formula, system, method, remark, "change in adsorbate binding energy from the clean surface (positive = weakened, negative = strengthened) [eV]"
CHOH adsorbed on Ru(0001) precovered with 3.9 O per nm², 1.02 nm² cell, RPBE//rev-vdW-DF2, the same calculation in rev-vdW-DF2 missed its lab check on clean surfaces; an adsorbed state may be short-lived, 0.03
adsorbed MoO₂F₂ on Mo(110) with preadsorbed H at 10.7 atoms/nm², 1.12 nm² cell, r2SCAN+rVV10//rev-vdW-DF2, the same calculation in rev-vdW-DF2 missed its lab check on clean surfaces; it may split as it lands, 0.51